Computed values

At the r2SCAN+rVV10 level, monoclinic Pt₂NbTa (C2/m) (remark: doubtful: it includes the strain energy of another functional's geometry) shows a NbPt–TaPt mixing energy (Pmma endmembers as reference) of -3.903 meV atom⁻¹.